First-principles data

defect chalcopyrite zinc aluminum telluride; r2SCAN with the gap of HSE06, with independent particles; highest principal refractive index at 633 nm 2.91